DFT results

Task: estimate the HSE03 result for cubic BaSrTiRuO6 in F-43m.
Answer: density of states within about 0.4 eV of the Fermi level 0.187 states/eV per atom, spin polarisation near the Fermi level -100 % and largest spin moment on one atom 1.295 μB

Task: estimate the PET-OMAD-S (machine-learned potential) result for niobium-site arsenic in D022 niobium trialuminide (1 of 9 replaced).
Answer: substitution energy 3.0 eV

Q: What does HSEsol give for the (100) surface of monoclinic Sc5CO5 in C2/m (slab thickness = 14.2 Å)?
A: The work function is 2.0 eV.

Task: estimate the r²SCAN+D3(BJ) result for Hf2S3Se in P-3m1.
Answer: calculated band gap 1.1 eV

Task: estimate the PET-OMAD-S (machine-learned potential) result for a neutral silver vacancy in monoclinic Sr2AgGe2 in C2/m (30-atom cell, chemical potentials of the pure elements).
Answer: formation energy 1.0 eV

Q: What does PBEsol+DMFT give for a neutral nitrogen vacancy (site 5 of 6) in trigonal Cr3HfTi2N6 in P3m1 (cell size N_atoms = 48)?
A: The largest lasting moment of a d shell in the paramagnet is 2.653 μB and the largest instantaneous moment of a d shell is 2.931 μB.

Q: What does HISS give for neutral interstitial aluminum in orthorhombic ScPtAl in Pnma (cell size N_atoms = 24)?
A: The density of states within about 0.4 eV of the Fermi level is 0.363 states/eV per atom.

In experiments on undoped WO3 (phase not stated), the band gap is 2.8 eV (indirect, approximate).
Task: estimate the DD-r²SCANH result for tungsten-site iron in tetragonal tungstic oxide (WO3) in P-42_1m (1 of 8 replaced) (remark: doubtful).
Answer: calculated widest gap near the Fermi level 1.536 eV

Task: estimate the DFT (PBEsol) result for the (100) surface of monoclinic Ga2I3 in P2_1/c (slab thickness = 12.8 Å).
Answer: ionization potential 5.6 eV

Q: What does HSE06+D3(BJ) give for monoclinic Ga3AlB4N8 in Pm?
A: The calculated widest gap near the Fermi level is 1.674 eV and the calculated gap between filled and empty levels is 1.674 eV.

Task: estimate the HSE12s result for the (11-20) surface of trigonal BaIrPdO6 in P312 (slab thickness = 5.2 Å).
Answer: magnetic moment 0.1 μB/atom

Q: What does DFT (PBEsol) give for a neutral germanium vacancy in monoclinic Ca2SnGeSe4 in P2/m (cell size N_atoms = 32)?
A: The calculated widest gap near the Fermi level is 1.171 eV and the calculated gap between filled and empty levels is 0.000 eV.

Q: What does PBEsol+DMFT give for a neutral carbon vacancy (site 2 of 5) in trigonal Nb2Si3C5 in P3m1 (cell size N_atoms = 40)?
A: The largest lasting moment of a d shell in the paramagnet is 0.143 μB and the largest instantaneous moment of a d shell is 1.663 μB.

Task: estimate the r2SCAN meta-GGA result for RuPtCuAl in Pmmm.
Answer: volume 13 Å³/atom

Q: What does DFT-LDA give for the (100) surface of Ag2Zn8Ga in C2/m (13.4 Å film) (remark: doubtful: it includes the strain energy of another functional's geometry)?
A: The surface energy is 1.3 J/m2.

Q: What does PBEsol+DMFT give for Ca2MnWO6 in P21/c (remark: not the ground state)?
A: The largest lasting moment of a d shell in the paramagnet is 4.776 μB and the largest instantaneous moment of a d shell is 4.800 μB.

Task: estimate the r²SCAN+rVV10 result for CoPS in Pmn21.
Answer: volume 13 Å³/atom

In experiments on FeSn2 (I4/mcm), the ordered moment is 1.6 μB (tetragonal, for Fe, neutron diffraction).
Task: estimate the HSE06 hybrid DFT result for tetragonal iron distannide (FeSn2) in I4/mcm (remark: not the ground state).
Answer: density of states within about 0.4 eV of the Fermi level 0.330 states/eV per atom, spin polarisation near the Fermi level -0.41 % and largest spin moment on one atom 2.863 μB

Task: estimate the MS-PBEl result for the (010) surface of monoclinic LiSnBr3 in P2_1/m (slab thickness = 8.6 Å) (remark: doubtful: it includes the strain energy of another functional's geometry).
Answer: surface energy 0.0 J/m2

Q: What does r2SCAN meta-GGA give for the (100) surface of Sc3Se2S in Immm (5.6 Å film)?
A: The density of states within about 0.2 eV of the Fermi level is 0.563 states/eV per atom.

Q: What does SOGGA give for a neutral titanium vacancy (site 1 of 4) in monoclinic Ti5Nb3C4 in Cm (cell size N_atoms = 24)?
A: The density of states within about 0.4 eV of the Fermi level is 0.628 states/eV per atom.

Task: estimate the r²SCAN+D3(BJ)-ATM+SOC result for an ultrathin sheet of monoclinic SnZnS2 in Cm (2 layers thick).
Answer: hole mass (harmonic mean over directions) 1.626 m_e

Task: estimate the PET-MAD-S 1.6 (machine-learned potential) result for monoclinic HfNb3C2N2 in Cm.
Answer: shear modulus (Hill average) 175.2 GPa, Young's modulus (Hill average) 429.0 GPa, Poisson's ratio (Hill average) 0.224, longitudinal speed of sound in a polycrystal 7.226 km/s, transverse speed of sound in a polycrystal 4.309 km/s and elastic Debye temperature 634.7 K

Q: What does vdW-DF-cx give for monoclinic CdZn4Te5 in Cm?
A: The electron effective mass is 0.08 m_e.